DFT results

* NiRuHf$_{2}$ [P4/mmm], +1% (001) biaxial strain: GGA-PBE (remark: doubtful) strain energy E$_{s}$ 3.287 meV/atom
* Al$_{4}$PtCo$_{2}$ [Cm]: WC average DOS within approximately ±0.2 eV of the Fermi level 0.600 states/eV per atom, electron spin polarization in an energy window around E$_{F}$ -33.52 %, largest atomic spin magnetic moment 0.594 μ_B
* InB$_{2}$N$_{2}$P [P3m1]: MACE-MPA-0 (machine-learned potential) formation energy -0.10 eV atom⁻¹
* Al$_{3}$CuIr [P3m1]: GGA-PBEsol average DOS within approximately ±0.2 eV of the Fermi level 0.204 states/eV per atom
* Pt2Mo-type Ni$_{2}$V, -0.5% (100) biaxial strain: GGA-PBEsol (remark: doubtful: the average over energy may be far from the value at the Fermi level itself, and can even change the other way) average DOS within approximately ±0.2 eV of the Fermi level 0.861 states/eV per atom
* Ga [Cmcm]: GGA-PBE average DOS within approximately ±0.2 eV of the Fermi level 0.356 states/eV per atom
* Hf3Si3N8 [R3], +1.5% uniaxial strain along [0001]: HSE06@PBE calculated minimum vertical band gap 4.014 eV
* Y$_{2}$GaBSb$_{4}$ [Pm]: GGA-PBEsol d$_{avg}$ (Sb site to first-shell neighbours) 2.434 Å